DFT results

| Compound | Space group | Theory | Tuned short-range Fock exchange fraction α [%] | Mean-square spread of the Wannier orbital chosen for optimal tuning [Å²] |
|---|---|---|---|---|
| beta-NaFeO2-type ZnGeN$_2$ | - | an optimally tuned hybrid (PBE-based) | 22.3 | 1.45 |
| S1 Te1 Zn2 | Cm, #8 | an optimally tuned hybrid (PBE-based) | 35.4 | 3.40 |
| Ag1 In1 Mg2 Te4 | I-42m, #121 | an optimally tuned hybrid (PBE-based) | 37.1 | 3.06 |
| SiSe | Cmc21 | an optimally tuned hybrid (PBE-based) | 34.8 | 2.24 |
| stibnite-type BiSbSe$_3$ | - | an optimally tuned hybrid (PBE-based) | 23.2 | 3.28 |
| Hf1 O4 Sr2 | P4$_2$/ncm, #138 | an optimally tuned hybrid (PBE-based) | 26.5 | 1.27 |
| chalcopyrite CuGaS2 | I-42d | an optimally tuned hybrid (PBE-based) | 25.0 | 3.61 |
| pyrochlore Sc$_2$Ge$_2$O$_7$ | - | an optimally tuned hybrid (PBE-based) | 26.6 | 1.00 |